First-principles data

Calculations on an O atom (bonded to 2 In and 1 Ga; 3.05 Å from the defect) at interstitial H (charge +1; as a hydroxyl; nearest metals Zn at 2.3 Å, Ga at 2.4 Å, Zn at 2.8 Å, In at 3.0 Å and Ga at 3.1 Å) in amorphous-phase InGaZnO₄ with HSE06 on r2SCAN geometries (remark: such values missed their lab check; a learned potential made the glass; the structure isn't a minimum in HSE06; includes a lasting rearrangement of the glass) yield a quadrupole coupling C_Q of ¹⁷O of 5.42 MHz.

With rev-vdW-DF2, we obtain for a Ta monomer on the bare TiN(111) surface with Ti termination a distance to the nearest Ti atom (at the easiest hop's saddle) of 2.56 Å, a height above the clean surface's outermost atom (at the easiest hop's saddle) of 2.00 Å, a Bader charge (at the easiest hop's saddle) of -0.62 e and a magnitude of its Hirshfeld spin moment (at the easiest hop's saddle) of 1.54 μB.

Calculations on interstitial O in amorphous In-Ga oxide (In:Ga = 1:5) (at a site where it rests at charge 0 as a peroxide ion, with O bonded to Ga at 1.88 Å, In at 2.13 Å, and O bonded to Ga at 1.86 Å, Fermi level at the conduction band minimum, against ½O2) with HISS (remark: a learned potential made the glass; not checked against measurements, and a related check on crystals missed; one site in one model) yield a formation energy (charge 0) of 0.89 eV.

Calculations on the reaction SiO* → O* + Si* on Si-terminated tetragonal WSi2(112) with optB88-vdW//rev-vdW-DF2 (remark: the same calculation in rev-vdW-DF2 missed its lab check) yield an activation barrier from the adsorbed reactant of 0.41 eV and an energy of the transition state relative to the gas-phase reactant of -1.91 eV.

Calculations on Zn migration by the interstitial mechanism in HfZrO4 (Pc) (an ordered alloy, path: the lowest for long-range travel along one line, charge +2) with r²SCAN (remark: a rival form or path lies close; not checked against measurements) yield a migration barrier at a hydrostatic volume change of -1.5% of 1.677 eV, a migration barrier at a hydrostatic volume change of +1.5% of 1.636 eV, a migration barrier at -2% biaxial strain in the (001) plane of 1.724 eV, a migration barrier at +2% biaxial strain in the (001) plane of 1.662 eV, a migration barrier at -1% strain under uniaxial stress along [100] of 1.694 eV and a migration barrier at +1% strain under uniaxial stress along [100] of 1.620 eV.

With r2SCAN-D4//ωB97X-D3(BJ), we obtain for IrH(CO)₄ + N₂H₄ → Ir(NH₂NH)(CO)₄ + H₂ (gas-phase protonolysis) (remark: the same calculation in ωB97M-V missed its lab check on transition metals' reaction enthalpies; a species has a lower, rearranged form) a reaction enthalpy at 298 K of 92.3 kJ/mol.

With r2SCAN+rVV10, we obtain for free-standing monolayer h-BN with a four-atom hole (one B and its three neighbours) (in a periodic sheet of 68 atoms) a highest filled level relative to the vacuum of -6.24 eV and a lowest empty level relative to the vacuum of -2.05 eV.

With rev-vdW-DF2, we obtain for CH₃CH(CH₃)NH₂ adsorbate on CoSi₂(111), Si-terminated a shortest bond from adsorbate N to surface Si of 1.97 Å, a C-C bond length within the adsorbate of 1.52 Å and a C-N bond length within the adsorbate of 1.52 Å.